DFT results

optB86b-vdW gives aluminum nitride [#225] a ν_VRH of 0.168, a longitudinal sound velocity vl (polycrystalline) of 11.69 km s⁻¹, a transverse sound velocity vt of the polycrystalline aggregate of 7.389 km s⁻¹ and a Debye characteristic temperature from elastic data of 1193 K. In experiments on AlN (P63mc), the Poisson's ratio is 0.24 (ceramic, 298 K, hot-pressed), the longitudinal speed of sound is 10.72 km/s (ceramic, hot pressed, 2 um grains, 1% voids), the transverse speed of sound is 6360 m/s and the Debye temperature is 1150 K (298 K).
PBE+D3(BJ)+SOC predicts that ZnPb [#187] (same cell size and shape as CdPb) has an average DOS within approximately ±0.2 eV of the Fermi level of 0.464 states/eV per atom.